Task: estimate the revPBE result for Fe3PtNi2 intermetallic (space group C2/m) ((001)-plane biaxial strain: +3%).
Answer: density of electronic states g(E) within roughly 0.2 eV on either side of the Fermi level 0.641 states/eV per atom, DOS spin polarization near E_F -50.95 % and largest single-site spin moment (m_max) 2.866 μ_B

Q: What does MACE-MPA-0 (machine-learned potential) give for AlBiInP (space group R3m) ((0001)-plane biaxial strain: -1.5%)?
A: The strain energy E_s is 3.788 meV per atom and the mean biaxial stress (tension positive) is -1.385 GPa.

Q: What does PBEsol give for hafnium zirconium sulfide (HfZrS4) (space group I-4m2) (remark: doubtful)?
A: The unit-cell edge length c is 10.85 Å.

Task: estimate the PBE+D3(BJ) result for Al5As2P2Sb (space group R3m).
Answer: effective mass of electrons 0.33 m_e

Task: estimate the SevenNet-0 (machine-learned potential) result for Cd3MgS2Se2 (space group Amm2) (remark: without LO-TO splitting).
Answer: highest optical phonon frequency at Γ 287 cm⁻¹

Q: What does GW (G₀W₀@PBE) give for barium titanium oxide (BaTiO3) (space group Pm)?
A: The calculated smallest direct gap is 3.870 eV.
In the lab, BaTiO3 (tetragonal, P4mm) shows a smallest direct gap of 3.13 eV (single crystal, 298 K, from k^2 extrapolation, optical absorption edge).

Task: estimate the PBEsol result for Co2NiSi6 (space group I4/mmm) (+1.2% biaxial strain in the (001) plane).
Answer: cell volume per atom 12.7 Å³/atom

Q: What does PBEsol give for BiGeSbSe4 (space group I-4m2) (at 8 GPa)?
A: The lattice parameter a is 5.516 Å, the unit-cell edge length c is 10.79 Å, the ρ_calc is 7.277 g/cc, the mean nearest-neighbor separation is 2.688 Å, the minimum distance from Sb to its nearest neighbors is 2.760 Å and the d_max from Sb to its first coordination shell is 2.840 Å.

Task: estimate the PBEsol result for palladium nickel silicide (PdNiSi) (space group P-62m) (+1.5% uniaxial deformation along [0001]).
Answer: lattice parameter a 6.053 Å, unit-cell edge length c 3.496 Å, ρ_calc 8.676 g/cc, mean nearest-neighbor separation 2.347 Å, minimum distance from Pd to its nearest neighbors 2.431 Å and d_max from Pd to its first coordination shell 2.754 Å

Task: estimate the PET-OMat-S (machine-learned potential) result for TaRu3 (space group Pm-3m).
Answer: E_form -0.18 eV per atom

Task: estimate the SevenNet-l3i5 (machine-learned potential) result for spinel O4Sc2Zn.
Answer: Hill-averaged shear modulus G_H 67.59 GPa, VRH Young's modulus 175.4 GPa, elastic tensor component C11 214.4 GPa, elastic tensor component C12 109.1 GPa, elastic tensor component C44 79.86 GPa and Poisson's ratio (Hill) 0.297

Task: estimate the PBE result for Na3As-type AsRb3 (space group P6_3/mmc).
Answer: minimum optical phonon frequency ω_min at the Γ point (imaginary modes negative) 35.09 cm⁻¹

Task: estimate the PBE result for AlLaO6SnTi (space group F-43m) (-1% uniaxial deformation along [111]) (remark: doubtful: the cell's symmetry or starting geometry may have kept it from a lower structure).
Answer: mean nearest-neighbor separation 2.076 Å, minimum distance from Al to its nearest neighbors 1.910 Å, d_max from Al to its first coordination shell 1.910 Å and mean transverse normal strain 0.249 %

Q: What does PBE give for yttrium scandium aluminum nitride (YScAlN3) (space group C2/m) (-1.2% uniaxial deformation along [001])?
A: The orientationally averaged effective hole mass (harmonic average) is 0.425 m_e, the strain energy E_s is 0.742 meV per atom and the uniaxial tensile stress (negative in compression) is -1.755 GPa.

Q: What does MACE-MPA-0+D3(BJ) (machine-learned potential) give for titanium tin selenide (TiSn3Se8) (space group P-3m1) (-1% uniaxial deformation along [1-100])?
A: The strain energy E_s is 0.666 meV per atom and the uniaxial tensile stress (negative in compression) is -0.864 GPa.

Task: estimate the PBE result for CHfNTi (space group P4/mmm) ((001)-plane biaxial strain: +0.75%) (remark: without LO-TO splitting).
Answer: highest optical phonon frequency at Γ 631 cm⁻¹